C dangling bond (backed by three Si, a C adatom over a second-layer C) near the interface of SiO2 on the polar faces of 4H-SiC (model 2), 0.4 Å into the amorphous SiO$_2$ from interface 1, the Si face (0001) of 4H-SiC against SiO$_2$
functional: HISS
remark: one site in one model; shallow levels aren't counted
equilibrium defect charge at E$_F$ − E$_V$ = 0, referenced to the 4H-SiC valence band: 1 e
defect charge state with the Fermi level at the conduction band edge of 4H-SiC: 0.00 e